First-principles data

TaO2At [Cmcm] / r²SCAN+rVV10 shifted to the HSE06 gap / calculated blueshift of the absorption onset from the bandgap 0.54 eV / absorption threshold for vertical transitions at α = 10 μm⁻¹ 1.77 eV / linear absorption coefficient (direct transitions, 589 nm) 11 per μm / ideal solar cell efficiency for a 0.5 μm thick absorber with direct absorption only 17.5 %
CsPbMnCl6 [P1] / r²SCAN+U+rVV10 / net magnetization 0.44 μ_B/atom
Rb6SeBr2Cl2 [C2/m] / r²SCAN+rVV10 / d_NN(Rb–Cl) 3.23 angstrom / d_NN(Rb–Se) 3.23 angstrom / d_NN(Rb–Br) 3.44 angstrom
Mg2Zn2Al [P4/mbm] / r2SCAN meta-GGA / mean atomic volume 18.1 Å^3/atom
LaGeN2 [C2/c] / r2SCAN meta-GGA / number of electrons in occupied 4p states per Ge atom 1.4 / germanium 4p band centre (filled states only, valence band top at zero) -3.46 eV / number of electrons in occupied 2p states per N atom 4.1 / nitrogen 2p band centre (filled states only, valence band top at zero) -2.59 eV
Mg4ZrRh5 [P4/mmm] / r2SCAN meta-GGA / ε_2^inter(3 eV) 10 / ε_2^inter(5 eV) 8.8
LiYSiO4 [P21/c] / r²SCAN shifted to the HSE06 gap / refractive index along the b axis at 589 nm 1.71 / principal refractive index at 589 nm (axis inclined 6° to c) 1.71 / refractive index at 589 nm nearly parallel to a* 1.73
AgSnAsS4 [Imma] / r2SCAN meta-GGA / size of the As NMR quadrupolar coupling C_Q 7.80 MHz / highest As NQR frequency 4.00 MHz
SrTeS3 [Pna21] / r²SCAN+SOC / spin splitting of the valence band 13 meV / valence-band linear Rashba/Dresselhaus spin-splitting coefficient 0.34 eV Å / spin splitting of the conduction band 21 meV / CB spin-splitting coefficient α 0.56 eV Å
NiAs-type CrTe [P63/mmc] / r2SCAN meta-GGA / worst-axis ρ_0λ 35.8 ×10⁻¹⁶ Ω m² / current spin polarization 100 %
Na6VBr6Cl2 [Fm-3m] / r²SCAN+U+rVV10 / d_NN(V–Br) 2.68 angstrom / d_NN(Na–Cl) 2.88 angstrom
RbTlTcBr6 [C2/c] / r²SCAN+rVV10 / d_NN(Tc–Br) 2.52 angstrom / d_NN(Tl–Br) 3.25 angstrom / d_NN(Rb–Br) 3.35 angstrom
NiAs-type ZrTe [P63/mmc] / r2SCAN meta-GGA / compression modulus 99 GPa
KIn(C2O4)2·4H2O [I41/a] / r²SCAN+rVV10 / m_e* (∥ ab) 7.0 m₀ / electron m* (∥ c) 44 m₀
Sr2CuP2 [C2/m] / r2SCAN meta-GGA / shear modulus 40.5 GPa / tensile modulus 99.4 GPa / Poisson ratio 0.23 / density ρ 4.35 g/cm3 / bulk modulus B 60.8 GPa / universal elastic anisotropy index 0.40
ZrNiIrAl [F-43m] / r2SCAN meta-GGA / ΔE_f -0.81 eV atom⁻¹
MoMnCo4 [F-43m] / r2SCAN meta-GGA / spectral position of the reflectivity minimum 500 nm / reflectance at the dip minimum 56 %
Ba2LaFeO6 [Fm-3m] / r²SCAN+U / spacing between the uppermost valence band and the next one of like spin 0.00 eV
TlHgIBr2 [P21/m] / r²SCAN+rVV10 shifted to the HSE06 gap / refractive index n (λ → ∞) 2.23 / electronic contribution to the dielectric constant 4.96 / real refractive index (589 nm) 2.37 / birefringence in the long-wavelength limit 0.243 / birefringence Δn at 589 nm 0.306 / Abbe's number 11
C8H24Cu5N34 [P-1] / HSE06 hybrid DFT / magnitude of the largest Cu magnetic moment within atomic spheres 0.67 μ_B
K4Ni(N3)6·2H2O [P-1] / r²SCAN shifted to the HSE06 gap / principal refractive index at 589 nm (axis inclined 7° to c) 1.59 / index of refraction at 589 nm along a principal axis tilted 7° from a 1.62 / refractive index for 589 nm light polarised perpendicular to (010) 2.12
NdMnSbO [P4/nmm], Sb-121 Mossbauer data / r2SCAN meta-GGA / Sb IS vs. InSb 1.29 mm/s / antimony nuclear quadrupole coupling e²Qq 1.56 mm/s / electric field gradient V_zz at Sb -3.57 ×10²¹ V/m² / EFG asymmetry parameter η at the Sb site 0.00
SrAu4Ga [Cmcm] / r2SCAN meta-GGA / DOS at the Fermi level 0.31 per eV per atom
LaScCu2Ge2 [P-3m1] / r2SCAN meta-GGA / number of electrons in occupied 3d states per Cu atom 9.7 / E_F-referenced center of mass of the occupied Cu 3d partial DOS -3.51 eV / number of electrons in occupied 4s states per Ge atom 1.4 / E_F-referenced center of mass of the occupied Ge 4s partial DOS -8.91 eV / number of electrons in occupied 4p states per Ge atom 3.4 / E_F-referenced center of mass of the occupied Ge 4p partial DOS -2.75 eV
TaNi9Si2 [P4/mmm] / r2SCAN meta-GGA / mean Bader basin volume V_Bader of Ta 12.0 Å³ / mean Bader basin volume V_Bader of Ni 10.8 Å³ / mean Bader basin volume V_Bader of Si 11.2 Å³
LaPtSb [P63mc] / r²SCAN+rVV10 / electric field gradient V_zz at La -0.43 ×10²¹ V/m² / EFG asymmetry parameter η at the La site 0.00 / size of the La NMR quadrupolar coupling C_Q 2.16 MHz / highest La NQR frequency 0.462 MHz / electric field gradient V_zz at Sb -11.5 ×10²¹ V/m² / EFG asymmetry parameter η at the Sb site 0.00
Sc5AgIn4 [P4/mmm] / r2SCAN meta-GGA / logarithmic derivative of the magnetic moment with respect to volume 0.23 / bulk modulus B 73.2 GPa
LaAg2CuF8 [P-1] / r²SCAN+U / ΔE_f -2.44 eV atom⁻¹
Li4ScNp3S8 [R-3m] / HSE06 hybrid DFT / calculated band gap E_g 0.71 eV
K3Tl3MnBr8 [R-3m] / r²SCAN+U+rVV10 / calculated smallest valence-to-conduction band separation at the same k-point 3.83 eV / calculated fundamental gap including spin–orbit effects 3.53 eV
UPtSn [P-62m] / r2SCAN meta-GGA / number of electrons in occupied 5s states per Sn atom 1.3 / E_F-referenced center of mass of the occupied Sn 5s partial DOS -8.02 eV / number of electrons in occupied 5p states per Sn atom 2.6 / E_F-referenced center of mass of the occupied Sn 5p partial DOS -3.42 eV
TlVF2 [R-3m] / r²SCAN+U+rVV10 / maximum spin moment within an atomic sphere 2.28 μ_B